Simulation summary

[r²SCAN+rVV10] single Sc atom on a suspended 1T-PtSe2 monolayer containing a single Pt vacancy (remark: this method missed its lab check; may not be converged; the atom pulls one of the sheet's from its place): energy relative to the free atom (at the transition state for passing through) = -5.87 eV, energy relative to bulk Sc (at the transition state for passing through) = -1.67 eV, energy relative to an adatom on the pristine sheet (at the transition state for passing through) = -1.42 eV